DFT results

formula  space group  functional  DOS near EF (about ±0.4 eV) [states/eV per atom]
SrSc2NbO6  Pmc2_1  r²SCAN  0.165